amorphous Al2O3 with 7.2 OH per nm², reaction O-H* + MoOF4 → O-MoOF3* + HF at a full inhibitor layer of acetylacetone (enol) (bound by Hacac + OH* → C5H7O2* + H2O; 3.6 per nm²), less one molecule per cell,, 1.11 nm² cell, gas at 10 Pa by transition-state theory on r2SCAN+rVV10 (remark: not checked against measurements; from a constrained structure, not a true saddle; one patch of a glass that a learned potential made; the slab has a lower form; the top may be a constrained point on the way into the layer; with estimated vibrations) => Arrhenius activation energy of the reaction from the adsorbed state at 400 °C 0.77 eV, log10 of the frequency factor for reaction of the adsorbed molecule in s⁻¹ at 400 °C 13.2, log10 k_fwd (k_fwd in s⁻¹, adsorbed reactant) at 400 °C 7.5, log10 of the reverse rate constant in s⁻¹ at 400 °C 5.1, lg of the reactive collision probability at the surface at 400 °C -1.5
bare W(110), reaction Ru(EtCp)2 → C14H17Ru* + H* (by C-H scission; Ru(EtCp)2 = bis(ethylcyclopentadienyl)ruthenium), 1.13 nm² cell, gas at 10 Pa by transition-state theory on r2SCAN+rVV10 (remark: this method missed its lab check on sticking probabilities; crowded by its periodic images; the adsorbed molecule has a nearly broken bond) => Arrhenius activation energy of the reaction from the adsorbed state at 250 °C 0.25 eV, log10 of the frequency factor for reaction of the adsorbed molecule in s⁻¹ at 250 °C 13.3, log10 k_fwd (k_fwd in s⁻¹, adsorbed reactant) at 250 °C 10.9
amorphous HfO₂ with 6.7 OH/nm², reaction [C4H9S]* + HfCp2Me2 → Me* + [C4H9S]Hf(C5H5)2Me (HfCp2Me2 = bis(cyclopentadienyl)dimethylhafnium) at a full inhibitor layer of butanethiol (bound by BuSH + OH* → C4H9S* + H2O; 3.3 per nm²), 1.19 nm² cell, gas at 10 Pa by transition-state theory on r2SCAN+rVV10 (remark: not checked against measurements; an unconfirmed saddle; one patch of a glass that a learned potential made; with estimated vibrations) => Arrhenius activation energy of the reaction from the adsorbed state at 250 °C 1.26 eV, log10 of the frequency factor for reaction of the adsorbed molecule in s⁻¹ at 250 °C 11.2, log10 k_fwd (k_fwd in s⁻¹, adsorbed reactant) at 250 °C -1.0, log10 of the reverse rate constant in s⁻¹ at 250 °C 10.5, lg of the reactive collision probability at the surface at 250 °C -13.0
amorphous Si₃N₄ with 4.3 NH₂ and 4.3 NH per 100 Å² of surface, reaction Mo(cht)(CO)3 → Mo(cht)(CO)2* + CO (Mo(cht)(CO)3 = tricarbonyl(cycloheptatriene)molybdenum) at a full inhibitor layer of butanal (bound by butanal → C4H8O*; 0.9 per nm²), 1.16 nm² cell, gas at 10 Pa by transition-state theory on rev-vdW-DF2//r2SCAN+rVV10 (remark: not checked against measurements; an unconfirmed saddle; its edge-sharing tetrahedra may be unusually reactive; one patch of a glass that a learned potential made; the slab has a lower form; with estimated vibrations) => Arrhenius activation energy of the reaction from the adsorbed state at 250 °C 1.41 eV, log10 k_fwd (k_fwd in s⁻¹, adsorbed reactant) at 250 °C -1.0, log10 of the reverse rate constant in s⁻¹ at 250 °C 6.3, lg of the reactive collision probability at the surface at 250 °C -12.2
amorphous SiO₂ with 4.1 OH/nm², reaction [C4H9O3P]H* + MoCl5 → [C4H9O3P]MoCl4* + HCl at a full inhibitor layer of butylphosphonic acid (bound by BuPO3H2 + OH* → PC4H10O3* + H2O; 3.4 per nm²), 1.45 nm² cell, gas at 10 Pa by transition-state theory on optB88-vdW//r2SCAN+rVV10 (remark: not checked against measurements; an unconfirmed saddle; one patch of a glass that a learned potential made; the slab has a lower form; with estimated vibrations) => Arrhenius activation energy of the reaction from the adsorbed state at 400 °C 0.51 eV, log10 k_fwd (k_fwd in s⁻¹, adsorbed reactant) at 400 °C 8.4, lg of the reactive collision probability at the surface at 400 °C -2.8
bare Cu(111), reaction RuCp2 → C10H9Ru* + H* (by C-H scission; RuCp2 = bis(cyclopentadienyl)ruthenium) at a full inhibitor layer of pyridine (bound by pyridine → C5H4N* + ½ H2; 4.7 per nm²), 1.48 nm² cell, gas at 10 Pa by transition-state theory on r2SCAN+rVV10 (remark: not checked against measurements; from a constrained structure, not a true saddle; the inhibitors move aside, over an unknown barrier; with estimated vibrations) => Arrhenius activation energy of the reaction from the adsorbed state at 250 °C 4.52 eV, log10 of the frequency factor for reaction of the adsorbed molecule in s⁻¹ at 250 °C 12.7, log10 k_fwd (k_fwd in s⁻¹, adsorbed reactant) at 250 °C -30.9, lg of the reactive collision probability at the surface at 250 °C -42.4
hydroxylated monoclinic ZrO2(-111), with 4.5 bridging OH per nm², reaction Mo(PhEt)2 → Mo(PhEt)* + PhEt (Mo(PhEt)2 = bis(ethylbenzene)molybdenum), 1.33 nm² cell, gas at 10 Pa by transition-state theory on r2SCAN+rVV10 (remark: this method missed its lab check on sticking probabilities; a higher saddle may lie on the way; a lower path may exist; an upper limit) => Arrhenius activation energy of the reaction from the adsorbed state at 250 °C 1.76 eV, log10 of the frequency factor for reaction of the adsorbed molecule in s⁻¹ at 250 °C 13.7, log10 k_fwd (k_fwd in s⁻¹, adsorbed reactant) at 250 °C -3.3, lg of the reactive collision probability at the surface at 250 °C -11.5
native oxide of Co metal (wurtzite CoO(0001) model, 5.7 bridging OH groups per nm²), reaction HfCl4 → HfCl3* + Cl* at a full inhibitor layer of aniline (bound by aniline + OH* → C6H6N* + H2O; 3.6 per nm²), 1.40 nm² cell, gas at 10 Pa by transition-state theory on rev-vdW-DF2//r2SCAN+rVV10 (remark: not checked against measurements; from a constrained structure, not a true saddle; its electronic state is in doubt; the constraint may raise the top; this method nearly closes the oxide's gap; with estimated vibrations) => Arrhenius activation energy of the reaction from the adsorbed state at 250 °C 0.54 eV, log10 k_fwd (k_fwd in s⁻¹, adsorbed reactant) at 250 °C 7.9, lg of the reactive collision probability at the surface at 250 °C 0.0